Simulation summary

Calculations on La5BiTe4 (I4/mmm, No. 139) with r2SCAN yield an electrical resistivity at 300 K of 31 μΩ-cm.

With HSE06 + SOC, we obtain for hole-type charge carriers in LiGeBO4 (I-4, No. 82) a peak relaxation-time-normalized power factor at room temperature of 32 ×10¹⁰ W/(m K² s), a peak relaxation-time-normalized power factor at 600 K of 41 ×10¹⁰ W/(m K² s) and a peak relaxation-time-normalized power factor at 900 K of 41 ×10¹⁰ W/(m K² s).

Calculations on ZnBeSe2 (I-42d, No. 122) with r2SCAN (remark: signs depend on the cell's orientation) yield a piezoelectric stress constant (e14) of -0.08 C m⁻² and a piezoelectric stress constant (e36) of -0.11 C m⁻².

With r2SCAN, we obtain for Rh2O3 (Pbcn) a mass-specific isochoric heat capacity at 298 K of 0.349 J g⁻¹ K⁻¹.

Calculations on CB electrons in pyrite-type magnesium peroxide with r2SCAN + SOC yield a S (300 K, doping 1e+18 cm⁻³) of -826 μV K⁻¹, a S (300 K, doping 1e+19 cm⁻³) of -627 μV K⁻¹, a S (300 K, doping 1e+20 cm⁻³) of -429 μV K⁻¹ and a S (300 K, doping 1e+21 cm⁻³) of -234 μV K⁻¹.

Calculations on BaInVF6 (P3m1, No. 156) with r2SCAN+U yield a 1D u_rms(Ba) at 0 K of 0.043 Å, a 1D u_rms(In) at 0 K of 0.054 Å, a 1D u_rms(V) at 0 K of 0.043 Å and a 1D u_rms(F) at 0 K of 0.073 Å.

With r2SCAN + SOC, we obtain for Cd4TeSeS2 (I-42m, No. 121) (remark: The undoped crystal's own electrons and holes change the coefficient by 10 μV/K or more up to 10¹⁸ per cm³ at 900 K, and the second set's often at heavier doping and lower temperature too. Those values hang on the gap, and on giving electrons and holes the same relaxation time. r2SCAN usually makes a gap too narrow. HSE06 gives these bands a gap of 1.44 eV) an intrinsic a-axis conductivity normalised by the relaxation time τ at 600 K of 0.00019 ×10¹⁸ per Ω m s, an intrinsic a-axis conductivity normalised by the relaxation time τ at 900 K of 0.010 ×10¹⁸ per Ω m s, an undoped conductivity σ along lattice vector c divided by scattering time τ at 600 K of 0.00019 ×10¹⁸ per Ω m s and an undoped conductivity σ along lattice vector c divided by scattering time τ at 900 K of 0.010 ×10¹⁸ per Ω m s.

With r2SCAN, we obtain for ordered Ge0.5Si0.5O2 (I-4, No. 82) (absolute temperature 300 K) a κ_lat of 12 W m⁻¹ K⁻¹, a monoisotopic lattice thermal conductivity of 12 W m⁻¹ K⁻¹, a lattice thermal conductivity κ_L for 100 nm grains of 8.9 W m⁻¹ K⁻¹, a lattice thermal diffusivity α_L of 6.9 mm²/s, an isochoric volumetric heat capacity of 1.74 MJ/(m³ K) and a heat-capacity-weighted mean anharmonic linewidth relative to frequency (%) of 1.7.